DFT results

| Formula | Theory | Remark | Result |
|---|---|---|---|
| ZrGeTe$_4$(010) (Cmc2$_1$) on top of CaSnO$_3$(10$\bar{1}$4) (R$\bar{3}$) | r2SCAN+rVV10 | - | work of separation (WoS) 0.35 J m⁻²; d$_{min}$ (film–substrate) 2.44 Å; potential step due to the interface dipole -0.06 eV |
| CdS(0001)A (P6$_3$mc) on top of Na$_2$Se(111) (Fm$\bar{3}$m) | r2SCAN+rVV10 | - | work of separation (WoS) 0.70 J m⁻²; d$_{min}$ (film–substrate) 2.75 Å; potential step due to the interface dipole 1.82 eV |
| Pca21 ZrO2(110) on R-3m CdCN2(01-12) | r2SCAN+rVV10 | - | work of separation (WoS) 1.65 J m⁻²; d$_{min}$ (film–substrate) 2.25 Å; potential step due to the interface dipole -0.01 eV |
| InGaO$_3$(0001) (P6$_3$/mmc) on top of MgAl$_2$O$_4$(111) (Fd$\bar{3}$m) | r2SCAN+rVV10 | - | work of separation (WoS) 2.23 J m⁻²; d$_{min}$ (film–substrate) 1.70 Å; potential step due to the interface dipole 1.18 eV |
| Cr(110) coating on Na$_2$O(111) | r2SCAN+rVV10 | this method failed a lab check: a work of adhesion's change between two substrates | interfacial cleavage energy 0.54 J m⁻²; adhesion energy W$_{ad}$ (capped at twice the metal's surface energy) 0.54 J m⁻²; contact angle 146 ° |
| Fm-3m Co(111) on P4/mmm TiAlN2(001) [rock salt (100)] | r2SCAN+rVV10 | - | work of separation (WoS) 3.23 J m⁻²; d$_{min}$ (film–substrate) 2.06 Å; interfacial contact potential 3.63 eV |
| CdSe(10$\bar{1}$0) (P6$_3$mc) on top of SiS$_2$(110) (Ibam) | r2SCAN+rVV10 | - | work of separation (WoS) 0.15 J m⁻²; d$_{min}$ (film–substrate) 3.21 Å; potential step due to the interface dipole 0.22 eV |
| Ti$_3$AlN(110) (Pm$\bar{3}$m) on top of Zr$_5$Al$_3$C(10$\bar{1}$0) (P6$_3$/mcm) | r2SCAN+rVV10 | - | work of separation (WoS) 3.68 J m⁻²; d$_{min}$ (film–substrate) 2.64 Å; interfacial contact potential -0.63 eV |
| Pm-3m TiTc(100) on Pm-3m LaSn3(100) | r2SCAN+rVV10 | - | work of separation (WoS) 3.74 J m⁻²; d$_{min}$ (film–substrate) 2.68 Å; interfacial contact potential -0.10 eV |
| Dy(0001) (P6$_3$/mmc) on top of LaCuO$_2$(01$\bar{1}$2) (R$\bar{3}$m) | r2SCAN+rVV10 | this method failed a lab check: work of separation | work of separation (WoS) 2.24 J m⁻² |
| R-3m Bi2Te3(0001) on P63/mmc MoSe2(0001) | r2SCAN+rVV10 | - | work of separation (WoS) 0.27 J m⁻²; d$_{min}$ (film–substrate) 3.67 Å; potential step due to the interface dipole -0.03 eV |
| CrB$_4$(101) (Pnnm) on top of LaCuO$_2$(01$\bar{1}$2) (R$\bar{3}$m) | r2SCAN+rVV10 | this method failed a lab check: work of separation | work of separation (WoS) 1.37 J m⁻² |
| Bi$_2$OS$_2$(001) (P4/nmm) on top of CsH(100) (Fm$\bar{3}$m) | r2SCAN+rVV10 | - | work of separation (WoS) 0.30 J m⁻²; d$_{min}$ (film–substrate) 2.22 Å; potential step due to the interface dipole 1.65 eV |
| I-4 Ni3P(110) on C2/m In2Ge2O7(110) | r2SCAN+rVV10 | this method failed a lab check: work of separation | work of separation (WoS) 1.31 J m⁻² |
| Fm-3m Ag(100) on Fm-3m BaO(100) | r2SCAN+rVV10 | this method failed a lab check: work of separation | work of separation (WoS) 0.60 J m⁻² |
| 2L-TaPd$_2$Te$_2$ | r2SCAN+rVV10 | this method failed a lab check: work of separation | reversible work of separation per unit interface area 0.369 J m⁻² |
| RuAl(110) coating on Ti-terminated Ti$_5$Si$_3$(0001) | r2SCAN+rVV10 | this method failed its lab check | interfacial cleavage energy 3.75 J m⁻²; adhesion energy W$_{ad}$ (capped at twice the metal's surface energy) 3.75 J m⁻²; contact angle 67 ° |
| Fm-3m Ca(100) on Fm-3m NbN(100) | r2SCAN+rVV10 | - | work of separation (WoS) 1.28 J m⁻²; d$_{min}$ (film–substrate) 2.39 Å; interfacial contact potential -0.40 eV |
| RuO$_2$(110) (P4$_2$/mnm) on top of RuAs$_2$(101) (Pnnm) | r2SCAN+rVV10 | this method failed a lab check: work of separation | work of separation (WoS) 1.98 J m⁻² |
| Hf(0001) (P6$_3$/mmc) on top of ZnTiO$_3$(0001) (R$\bar{3}$) | r2SCAN+rVV10 | this method failed a lab check: work of separation | work of separation (WoS) 3.18 J m⁻² |
| Ti$_2$AlC(0001) (P6$_3$/mmc) on top of Ba$_2$HfS$_4$(001) (I4/mmm) | r2SCAN+rVV10 | this method failed a lab check: work of separation | work of separation (WoS) 1.77 J m⁻² |
| La$_2$O$_3$(0001) (P$\bar{3}$m1) on top of PbSe(111) (Fm$\bar{3}$m) | r2SCAN+rVV10 | - | work of separation (WoS) 0.25 J m⁻²; d$_{min}$ (film–substrate) 2.81 Å; potential step due to the interface dipole -0.25 eV |
| ZnAl$_2$Se$_4$(100) (I$\bar{4}$) on top of ZnGeP$_2$(100) (I$\bar{4}$2d) | r2SCAN+rVV10 | - | work of separation (WoS) 1.46 J m⁻²; d$_{min}$ (film–substrate) 2.29 Å; potential step due to the interface dipole 0.76 eV |
| HfSiS(001) (P4/nmm) on top of TiC(100) (Fm$\bar{3}$m) | r2SCAN+rVV10 | - | work of separation (WoS) 0.46 J m⁻²; d$_{min}$ (film–substrate) 3.07 Å; interfacial contact potential 0.09 eV |
| Fm-3m Xe(111) on R-3m YOF(0001) | r2SCAN+rVV10 | - | work of separation (WoS) 0.16 J m⁻²; d$_{min}$ (film–substrate) 3.33 Å; potential step due to the interface dipole -0.07 eV |
| Pnma GdAlO3(100) on Ia-3 In2O3(110) | r2SCAN+rVV10 | - | work of separation (WoS) 1.80 J m⁻²; d$_{min}$ (film–substrate) 2.13 Å; potential step due to the interface dipole -0.52 eV |
| Fd-3m Ca2Ta2O7(110) on R-3m CdCN2(01-12) | r2SCAN+rVV10 | - | work of separation (WoS) 0.78 J m⁻²; d$_{min}$ (film–substrate) 2.19 Å; potential step due to the interface dipole 0.23 eV |
| TaN(100) (Fm$\bar{3}$m) on top of BN(110) (F$\bar{4}$3m) | r2SCAN+rVV10 | this method failed a lab check: work of separation | work of separation (WoS) 1.74 J m⁻² |
| F-43m AlAs(110) on F-43m AgI(110) | r2SCAN+rVV10 | - | work of separation (WoS) 0.56 J m⁻²; d$_{min}$ (film–substrate) 2.49 Å; potential step due to the interface dipole -0.40 eV |
| LaAlO$_3$(110) (Pm$\bar{3}$m) on top of Y$_2$GeO$_5$(20$\bar{1}$) (C2/c) | r2SCAN+rVV10 | - | work of separation (WoS) 1.71 J m⁻²; d$_{min}$ (film–substrate) 1.84 Å; potential step due to the interface dipole -0.29 eV |
| Ni(001) coating on polar orthorhombic hafnia-type HfO$_2$(210) | r2SCAN+rVV10 | this method failed a lab check: a work of adhesion's change between two substrates | interfacial cleavage energy 1.67 J m⁻²; adhesion energy W$_{ad}$ (capped at twice the metal's surface energy) 1.67 J m⁻²; contact angle 115 ° |
| I41md TaAs(103) on F-43m AlAs(110) | r2SCAN+rVV10 | this method failed a lab check: work of separation | work of separation (WoS) 0.88 J m⁻² |